DFT-r2SCAN predicts that Hf2Cu3Ga4 (Cmce) has a V$_{zz}$ at the Hf nucleus of 19.2 ×10²¹ V/m², an EFG asymmetry parameter η at the Hf site of 0.46, a Hf quadrupolar coupling constant C$_{Q}$ (absolute value) of 1566 MHz and a highest NQR transition frequency for Hf of 328 MHz. DFT-r2SCAN gives intermetallic NiRh$_{5}$ (Pmmm, No. 47) a V$_{zz}$ at the Ni nucleus of -1.96 ×10²¹ V/m², an EFG asymmetry parameter η at the Ni site of 0.68, a Ni quadrupolar coupling constant C$_{Q}$ (absolute value) of 7.69 MHz and a highest NQR transition frequency for Ni of 4.13 MHz. DFT-r2SCAN predicts that the hafnium titanium germanide Hf$_{3}$Ti$_{2}$Ge$_{3}$ (P6$_{3}$/mcm, No. 193) has a V$_{zz}$ at the Hf nucleus of -12.3 ×10²¹ V/m², an EFG asymmetry parameter η at the Hf site of 0.50, a Hf quadrupolar coupling constant C$_{Q}$ (absolute value) of 1002 MHz, a highest NQR transition frequency for Hf of 209 MHz, a V$_{zz}$ at the Ti nucleus of -1.06 ×10²¹ V/m² and an EFG asymmetry parameter η at the Ti site of 0.00. r2SCAN+rVV10 predicts that the silver rhenium chloride Ag$_{2}$ReCl$_{6}$ (R$\bar{3}$, No. 148) has a V$_{zz}$ at the Ag nucleus of 9.32 ×10²¹ V/m², an EFG asymmetry parameter η at the Ag site of 0.05, a V$_{zz}$ at the Re nucleus of 0.29 ×10²¹ V/m², an EFG asymmetry parameter η at the Re site of 0.86, a Re quadrupolar coupling constant C$_{Q}$ (absolute value) of 13.8 MHz and a highest NQR transition frequency for Re of 3.73 MHz. DFT-r2SCAN predicts that Y$_{2}$O$_{2}$(SO$_{4}$) (C2/c, No. 15) has a V$_{zz}$ at the Y nucleus of 6.36 ×10²¹ V/m², an EFG asymmetry parameter η at the Y site of 0.22, a V$_{zz}$ at the S nucleus of 1.12 ×10²¹ V/m², an EFG asymmetry parameter η at the S site of 0.24, a S quadrupolar coupling constant C$_{Q}$ (absolute value) of 1.88 MHz and a highest NQR transition frequency for S of 0.947 MHz. DFT-r2SCAN predicts that the strontium indium tin oxide Sr$_{2}$InSnO$_{6}$ (P2$_{1}$/c, No. 14) has a V$_{zz}$ at the Sr nucleus of -4.62 ×10²¹ V/m², an EFG asymmetry parameter η at the Sr site of 0.33, a Sr quadrupolar coupling constant C$_{Q}$ (absolute value) of 34.1 MHz, a highest NQR transition frequency for Sr of 5.63 MHz, a V$_{zz}$ at the In nucleus of 1.33 ×10²¹ V/m² and an EFG asymmetry parameter η at the In site of 0.45. DFT-r2SCAN predicts that Rb4IrO4 (I4/m) has a V$_{zz}$ at the Rb nucleus of 6.84 ×10²¹ V/m², an EFG asymmetry parameter η at the Rb site of 0.02, a Rb quadrupolar coupling constant C$_{Q}$ (absolute value) of 22.1 MHz, a highest NQR transition frequency for Rb of 11.0 MHz, a V$_{zz}$ at the O nucleus of -7.42 ×10²¹ V/m² and an EFG asymmetry parameter η at the O site of 0.29. DFT-r2SCAN gives intermetallic Cr$_{2}$RhIr (Cmmm, No. 65) a V$_{zz}$ at the Cr nucleus of -1.64 ×10²¹ V/m², an EFG asymmetry parameter η at the Cr site of 0.48, a Cr quadrupolar coupling constant C$_{Q}$ (absolute value) of 5.94 MHz, a highest NQR transition frequency for Cr of 3.08 MHz, a V$_{zz}$ at the Rh nucleus of 3.28 ×10²¹ V/m² and an EFG asymmetry parameter η at the Rh site of 0.95.